Calculated properties

Crystal; Space group; Case; Theory; a [Å]; Theoretical density [g/cm^3]; Average nearest-neighbor distance [Å]; d_min(C–first shell) [Å]; Largest C–ligand distance in the first coordination shell [Å]; (001) out-of-plane strain [%]
Ti2CS2; I4/mmm; +0.5% biaxial strain in the (001) plane; PBE+D3(BJ); 4.068; 3.428; 2.235; 2.034; 2.034; -0.552